DFT results

Within r²SCAN on HSE06 geometries, interstitial O in monoclinic HfO2 (space group P21/c) (charge -1, spin 1/2, about C1 symmetry, nucleus: Hf with 8 O at 2.05 to 2.32 Å, 2.18 Å from the atom with the most spin) (remark: this charge is never the stable one) is found to have a net spin on the atom (in its Voronoi cell) of -0.012 electrons.

Pd on Si's site in diamond cubic Si (space group Fd-3m) (charge -1, spin 1/2, about C1 symmetry, nucleus: Si with 3 Si at 2.34 to 2.38 Å and 1 Pd at 2.36 Å, 2.36 Å from the atom with the most spin) was studied in DD-PBE0 on HSE06 geometries (remark: not the lowest state that a search found; the ground state is unsure), where its net spin on the atom (in its Voronoi cell) equals 0.147 electrons.

Cl on C's site next to a vacancy of C in 4H-SiC (space group P63mc) (4H polytype, charge +2, spin 1/2, on the quasi-cubic site of C and the quasi-cubic site of C, about C1 symmetry, nucleus: Si with 2 C at 2.01 to 2.04 Å and 3 Si at 2.30 to 2.65 Å, 2.65 Å from the atom with the most spin) was studied in DD-PBE0 on HSE06 geometries, where its net spin on the atom (in its Voronoi cell) equals 0.109 electrons.